{"compound": "Ba2InZrO6", "space_group": "P4/mmm, no. 123", "method": "r²SCAN", "dNN(Zr–O) [Å]": 2.07, "dNN(In–O) [Å]": 2.11, "dNN(Ba–O) [Å]": 2.94}
{"compound": "Ba3Bi2CdO9", "space_group": "P-3m1, no. 164", "method": "r²SCAN", "dNN(Bi–O) [Å]": 2.05, "dNN(Cd–O) [Å]": 2.22, "dNN(Ba–O) [Å]": 2.99}